DFT results

## Ca2GeSe4 in Ama2, on the lattice of Sr2GeSe4
HSE06 results
theoretical E_g: 2.66 eV

## tetragonal Sc2IrAg in P4/mmm, tetragonal
r²SCAN results
enthalpy of formation: -0.73 eV per atom

## KNa3Te2 in P-4m2
HLE16 results
mean electronic dielectric constant ε_∞: 3.081
isotropically averaged refractive index n(λ → ∞): 1.755

## trigonal ordered CuS0.25Se0.25Te0.5 in P3m1, trigonal, (10-10) in-plane biaxial strain of +3%
r2SCAN+rVV10+SOC results
average DOS within approximately ±0.2 eV of the Fermi level: 0.731 states/eV per atom